[DFT-r2SCAN] Ba3IrO6 in P4/mnc, #128: mean spins with what they induce (Ir) = 2.88 μB
[r2SCAN+rVV10 shifted to the HSE06 gap] C10H14F6N2O4V2 in P-1: refractive index at long wavelengths = 1.70, electronic permittivity = 2.89, refractive index at 589 nm = 1.74, birefringence at long wavelengths = 0.303, birefringence at 589 nm = 0.319, onset of direct absorption at 1 per μm = 2.56 eV
[DFT-r2SCAN] K2TeO2F4 in I4/m, #87: electrons per atom (filled shells, K 3p) = 6.0, band centre from the valence band top (filled shells, K 3p) = -10.61 eV, electrons per atom (filled shells, Te 5s) = 0.7, band centre from the valence band top (filled shells, Te 5s) = -8.89 eV, electrons per atom (filled shells, Te 5p) = 1.2, band centre from the valence band top (filled shells, Te 5p) = -5.19 eV
[GW (G₀W₀@r2SCAN)] Ag2HgI4 in I-4, #82: quasiparticle weight at valence top = 0.77, quasiparticle weight at conduction bottom = 0.80
[r2SCAN+U] Sr3CaMnO6 in R-3c, #167: largest spin moment within a sphere = 2.67 μB, mean spin splitting in the top 1 eV of filled states = 0.007 eV, mean spin splitting in the bottom 1 eV of empty states = 0.002 eV, best other order less best altermagnet = 0.8 meV per magnetic atom
[r2SCAN+SOC] LiHf(CO3)(PO4) in Pmn21, #31: valence spin splitting = 0.00 meV, conduction spin splitting = 31 meV, conduction spin splitting coefficient α = 0.17 eV Å
[DFT-r2SCAN] ZrTiCoPd in P4mm, #99: colour CIELAB (L*) = 76, colour CIELAB (a*) = 4, colour CIELAB (b*) = 2, colour CIELAB (C*) = 5
[r2SCAN+SOC] SrPH in R3m: valence spin splitting = 0.00 meV, conduction spin splitting = 0.00 meV, conduction spin splitting coefficient α = 0.05 eV Å
[DFT-r2SCAN] LaAlO3 in C2/c, #15: mean Bader charge (La) = 2.18 e, mean Bader charge (Al) = 2.55 e, mean Bader charge (O) = -1.58 e
[DFT-r2SCAN] LaTa2Al4 in I4/mmm, #139: interband ε2 (3 eV) = 14, interband ε2 (5 eV) = 9.9
[r2SCAN+rVV10] Th3Bi4 in I-43d, #220: mean Bader charge (Th) = 1.69 e, mean Bader charge (Bi) = -1.27 e
[DFT-r2SCAN] CsSnSbF6 in P3: electron mass (in the ab plane) = 1.3 m_e, electron mass (along c) = 0.99 m_e
[r2SCAN+rVV10] CsHg2VCl8 in P-1, #2: mean spins with what they induce (V) = 2 μB
[DFT-r2SCAN] AgCrHfS4 in Cm, #8: net moment = 0.00 μB per atom
[DFT-r2SCAN] ScVRh4Ga2 in P4/mmm: absorption of a small sphere in water (400 to 700 nm) = 12 μm²/μm³, absorption of a small sphere in water (700 to 1350 nm) = 5.0 μm²/μm³
[DFT-r2SCAN] Tl4Pa3NpO12 in Im-3m, #229: sizes of spin moments (with spin-orbit coupling, Np) = 1.70 μB
[r2SCAN+rVV10] Na3UGe2Se6 in C2/m: distance to the next valence band of its spin = 0.00 eV
[DFT-r2SCAN] Y3Mg2Pd3In in Amm2, #38: reflectance (450 nm) = 49 %, reflectance (550 nm) = 54 %, reflectance (633 nm) = 54 %, reflectance (650 nm) = 54 %
[r2SCAN+SOC] Cs3SnPS7 in P-1: valence spin splitting = 0.00 meV, valence spin splitting coefficient α = 0.00 eV Å, conduction spin splitting = 0.00 meV, conduction spin splitting coefficient α = 0.00 eV Å
[DFT-r2SCAN] CaScPd2Ga2 in P-3m1, #164: energy of formation = -0.82 eV per atom
[r2SCAN+U] Rb2LiCeI6 in Fm-3m, #225: net moment = 0.10 μB per atom
[r2SCAN+U] CsSr2UO5 in Immm, #71: electron mass (along c) = 1.8 m_e, electron mass (along a) = 2.0 m_e, electron mass (along b) = 2.3 m_e
[DFT-r2SCAN] Gd3Sb5O12 in I-43m, #217: mean Bader basin volume (Gd) = 14.4 Å³, mean Bader basin volume (Sb) = 22.0 Å³, mean Bader basin volume (O) = 14.1 Å³
[DFT-r2SCAN] NaLiB4O7 in Fdd2, #43: nearest neighbours (B–O) = 1.35 Å, nearest neighbours (Li–O) = 1.93 Å, nearest neighbours (Na–O) = 2.30 Å
[DFT-r2SCAN] TiPd3 in P63/mmc, #194: unscreened plasma energy of free electrons = 2.84 eV, least unscreened plasma energy over polarisations = 2.71 eV, lowest plasmon = 9.50 eV, sunlight absorbed by an opaque piece = 38 %, daylight through a 10 nm film = 11 %, width of hyperbolic range = 0.00 eV
[DFT-r2SCAN] Li2SnF6 in P42/mnm, #136: mean electron mass = 0.81 electron masses
[r2SCAN+rVV10] C18H10Cl8CuF4N2S2 in P-1: elastic constant (C11) = 17.6 GPa, elastic constant (C12) = 7.8 GPa, elastic constant (C13) = 9.7 GPa, elastic constant (C22) = 22.1 GPa, elastic constant (C23) = 8.7 GPa, elastic constant (C33) = 33.1 GPa
[DFT-r2SCAN] CaBi2O4 in Imma, #74: calculated least direct gap with spin-orbit coupling = 1.71 eV
[r2SCAN+rVV10] Ba3InBi3 in Cmce, #64: band centre from the valence band top (filled shells, Bi 6s) = -10.11 eV, electrons per atom (filled shells, Bi 6p) = 4.4, band centre from the valence band top (filled shells, Bi 6p) = -1.38 eV
[DFT-r2SCAN] La3ZnGa2 in P-3m1, #164: resistivity times mean free path along worst axis = 26.0 ×10⁻¹⁶ Ω m²
[DFT-r2SCAN] LaCoAsN in P4/nmm, #129: permittivity at 633 nm (ε1) = 10, permittivity at 633 nm (ε2) = 5.3
[r2SCAN+U] AlTiW2O8 in P-1, #2: bulk over shear modulus = 2.38, longitudinal sound speed = 6.94 km/s, transverse sound speed = 3.60 km/s, mean sound speed = 4.03 km/s, Debye temperature = 548 K, minimum lattice thermal conductivity = 1.6 W/(m K)